Computed values

Formula; Symmetry; System; Functional; Remark; Result
Al2O3 layer on the 4H-SiC(0001) surface; -; "O atom (bonded to 1 Si at 1.67 Å and 2 Al at 1.93 to 2.08 Å; 0.8 Å into the amorphous Al2O3 from the interface at the Si face (0001) of 4H-SiC) in a stack"; PBEsol ΔSCF on HSE06 geometries; "atoms' shifts narrowly missed their lab check; one small model of the interface"; "O 1s CLS vs. mean BE inside a-Al2O3 -0.53 eV; O 1s binding-energy shift in the initial-state approximation, referenced to the mean line inside the amorphous Al2O3 layer 0.03 eV; final-state (relaxation) component of the O 1s chemical shift referenced to the mean peak position inside the amorphous Al2O3 -0.56 eV"
dissociative electron attachment to gas-phase OsOF yielding O⁻ and OsF; -; -; r2SCAN-D4//ωB97X-D3(BJ); "not checked against measurements; includes a large, rough spin-orbit shift"; thermochemical threshold at 0 K 4.46 eV
TS of SiCl(CH3)3 + B(OH)(OSiH3)2 → Si(CH3)3(OB(OSiH3)2) + HCl (gas phase); -; "singlet path; second reactant: a molecular model of boron's hydroxyl; surface modeled: silica"; ωB97X-D3(BJ); -; "r_H–Cl (forming bond) 1.96 angstrom; Mayer bond order of the forming H-Cl bond 0.18"
polar orthorhombic (Pca21) HfO2 with Sr on 3.12% of the cation sites and compensating vacancies on 1.56% of the O sites; -; (001) film at +1% biaxial strain, one quasi-random Hf31SrO63 cell, uniform polarization reversal with the polar and spacer layers swapping roles; LDA; not checked against measurements; "ferroelectric switching barrier 41.4 meV per formula unit; energy difference between the reversed and initial states at fixed dopant positions 19.7 meV per formula unit; P_s along c (ΔP/2) 49.7 μC/cm²"
ZrCl2 adsorbed on Si-terminated ZrSi2(021) (axes c < a < b); -; -; r2SCAN+rVV10//rev-vdW-DF2; the same calculation in rev-vdW-DF2 missed its lab check; formation energy referenced to solid Zr and gas-phase HCl and H2 -4.77 eV
AlIr; Pm-3m; Cl(i), energetically preferred site, Cl with 2 Al and 2 Ir neighbors, referenced to Cl2 gas; RPBE on rescaled r2SCAN geometries; "not checked against measurements; the real crystal is probably full of vacancies, unlike this ideal one; the small cell strains the interstitial, raising its energy"; "dissolution energy neglecting zero-point vibrations 7.96 eV; solution energy including r2SCAN zero-point energy 8.02 eV"
the reaction C2H2* → CHC* + H* on Al-terminated θ-CuAl2(001) precovered with 13.7 O per nm²; -; 1.46 nm² cell; harmonic transition-state theory on rev-vdW-DF2; "this method missed its lab check on clean surfaces' barriers; the surface itself rearranges; the layer rearranges into a lower form than its reference; the layer has a lower arrangement that the search missed; counts from the reactant's rearranged layer; may include a further rebuilding of the surface"; log10(k_rev/s⁻¹) at 300 °C, per site at unit coverages -6.1
the gas-phase dissociative ionization e⁻ + MgMe(NH2) → MgMe⁺ + NH2 + 2 e⁻; -; -; B2GP-PLYP-D3(BJ)//ωB97X-D3(BJ); not checked against measurements; thermochemical threshold at 0 K 10.16 eV
gas-phase reaction GeCl2(NH2)2 → GeCl2(NH2) + NH2; -; -; a collision-limit estimate on PBE0-D3(BJ); not checked against measurements; "log₁₀ of the upper-bound high-pressure-limit rate coefficient in s⁻¹ at 200 °C -19.0; log₁₀ of the upper-bound high-pressure-limit rate coefficient in s⁻¹ at 300 °C -12.5; log₁₀ of the upper-bound high-pressure-limit rate coefficient in s⁻¹ at 400 °C -7.9"
a-Si3N4 surface bearing 4.3 NH2 groups and 4.3 NH groups per nm²; -; reaction N-H* + SiH3(NiPr2) → N-SiH3* + HNiPr2 (SiH3(NiPr2) = (diisopropylamino)silane), 10 Pa gas pressure, 1.16 nm² cell; transition-state theory on r2SCAN+rVV10; "this method missed its lab check on sticking probabilities; a lower path may exist; its edge-sharing tetrahedra may be unusually reactive; one patch of a glass that a learned potential made; the slab has a lower form"; "activation energy for reaction out of the adsorbed state from the Arrhenius equation at 250 °C 1.10 eV; log10 of the frequency factor for reaction of the adsorbed molecule in s⁻¹ at 250 °C 11.4; log10[k(250 °C)/s⁻¹] for the adsorbed precursor state reacting 0.8; lg(k_rev/s⁻¹), T = 250 °C -1.8; log10 of the reactive sticking probability at 250 °C -11.4"
Bi–SH bond cleavage in gas-phase Bi(SH); -; -; B2GP-PLYP-D3(BJ)//ωB97X-D3(BJ); not checked against measurements; bond dissociation energy (BDE) at 0 K 2.26 eV
cleavage of CH4* into CH3* and H* on Mo(110) with 5.3 CH3 per nm² preadsorbed; -; simulation cell of 1.12 nm² in the surface plane; RPBE//rev-vdW-DF2; not checked against measurements; ΔE of reaction with adsorbates at infinite separation 0.49 eV
interstitial F in amorphous In-Ga oxide (In:Ga = 3:1); -; at a site where it rests at charge -1 as a fluoride ion, with F bonded to In at 2.20 Å, In at 2.24 Å, Fermi level at the conduction band minimum, against ½F2; DD-PBE0; "a learned potential made the glass; not checked against measurements; one site in one model"; formation energy in charge state -1 -3.28 eV
the gas-phase dissociative ionization e⁻ + BH2(iPr) → BH(iPr)⁺ (rearranged) + H + 2 e⁻; -; -; r2SCAN-D4//ωB97X-D3(BJ); not checked against measurements; thermochemical threshold at 0 K 10.87 eV
Si3N4 on Si(001); -; model's 5 Si atoms bonded to three N and one Si in the Si in a stack; PBEsol on HSE06 geometries; "atoms' shifts narrowly missed their lab check; one small model of the interface; the frozen core made Si's shifts 12% too large in test molecules"; "mean initial-state Si 2p binding energy shift relative to the average in the Si interior 0.90 eV; initial-state Si 2p XPS shift (minimum, referenced to the average peak position inside the Si) 0.36 eV; maximum initial-state contribution to the Si 2p binding-energy shift relative to the average line in the Si interior 1.31 eV"
aqueous wet-etch step in which water breaks the Si-Br bond of the post-halogen-etch silicon model cluster Si(SiH3)3-Br; -; direct reaction in pure water with no adduct, 3 more waters included explicitly, alternative to the lowest route found; PBE0-D3(BJ)/SMD//B3LYP-D4; "this method missed its lab check; rough, as a constrained structure stands in for a saddle"; Gibbs free energy barrier at 25 °C (largest rise from the reactants or any preceding minimum) 34.1 kJ mol⁻¹
Ir(111) with a quarter monolayer of O adsorbed at fcc hollows in a (2×2) pattern; -; In atom (bonded to 3 C, and to 3 Ir of the surface) of intact adsorbed InMe3, surface coverage 0.98 nm⁻²; RPBE ΔSCF on r2SCAN+rVV10 geometries; "its lab check passed, but had no case like this; its calibration, in a metal, may not carry over; at best metastable, as a reacted form is lower"; indium 3d5/2 electron binding energy below the Fermi level after calibration against a single experimental peak 442.60 eV
the reaction NH3* + F* → NH2* + HF* on Si-terminated C49-TiSi2(021) (axes a < c < b); -; -; harmonic transition-state theory on RPBE//rev-vdW-DF2; -; "log10 k_fwd (s⁻¹ per site, unit coverages) at 200 °C 5.7; log10 k_fwd (s⁻¹ per site, unit coverages) at 300 °C 7.0; log10 k_fwd (s⁻¹ per site, unit coverages) at 400 °C 7.9; log10(k_rev/s⁻¹) at 300 °C, per site at unit coverages 8.2"
InGaZnO4 in the R3m structure with 11.1% Si occupancy of the Ga positions (dopant density 1.4×10²¹ cm⁻³); -; periodically doped crystal, Ga and Zn segregated by layer, neutral dopants, cell held at the pristine r2SCAN size and shape, no spin-orbit interaction; r2SCAN; the same calculation in HSE06 missed its lab check; "ε_F − ε_v 3.082 eV; blue shift of the absorption edge 1.346 eV; electron optical effective mass 0.471 m_e; unscreened plasma frequency 2.00 eV"
amorphous In-Zn oxide (In:Zn = 5:1); -; "O atom (bonded to 3 In; 2.94 Å from the defect) at interstitial H (charge -1; as a hydroxyl; nearest metals In at 2.5 Å, In at 2.6 Å, In at 2.6 Å, In at 2.7 Å and In at 3.0 Å)"; LAK on r2SCAN geometries; "such values missed their lab check; a learned potential made the glass; it may ionize in a larger cell; metals trap two of the electrons, and in HSE06 such forms are almost never as stable as charge +1; includes a lasting rearrangement of the glass"; ¹⁷O QCC (C_Q) 4.60 MHz
H loss from cyclo[C(C)CCHCHCHCH]* to the surface, giving cyclo[C(C)CCCHCHCH]* + H*, on Ru(10-15); -; -; harmonic transition-state theory on RPBE//rev-vdW-DF2; -; "log10 k_fwd (s⁻¹) at 200 °C 1.7; log10 k_fwd (s⁻¹) at 300 °C 3.7; log10 k_fwd (s⁻¹) at 400 °C 5.2; log10(k_rev/s⁻¹) at 300 °C, per site at unit coverages 5.7"
Cl2 adsorbed on bare amorphous InGaZnO4; -; coverage 0.86 per nm², intact; r2SCAN+rVV10; "partly dissociated, with a bond stretched by over 18%; one small patch, and a learned potential made the glass; at best metastable, as a reacted form is lower in r2SCAN+rVV10"; "Bader charge on the adsorbate (net, positive for electron loss) -0.36 e; adsorption-induced vacuum level shift -0.01 eV"
amorphous Ta2O5 with 4.7 OH per nm²; -; reaction O-H* + MoCl5 → O-MoCl4* + HCl, 1.27 nm² cell; HSE06-D3(BJ)//r2SCAN+rVV10; "not checked against measurements; one patch of a glass that a learned potential made; other bonds change too; the slab has a lower form"; "energy of the adsorbed products relative to the separated reactants -2.53 eV; overall energy change of reaction from isolated reactants to isolated products -2.26 eV; gaseous product desorption energy 0.26 eV"
thermal ALD of Co on Co(0001) from Co2(CO)8, then NH3; -; doses: 10 Pa for 2 s then 100 Pa for 10 s, with 5 s purges; a mean-field microkinetic model on rev-vdW-DF2 (worse than guessing on published processes); "this model missed its lab check; may miss an oxide, with no Hubbard U; the model has no sink for the precursor's carbon, so any that stays limits growth; unlimited, CVD-like growth from an endless supply of gas, with solid C favoured"; net Co loading per cycle at T = 200 °C 19000 atoms/nm²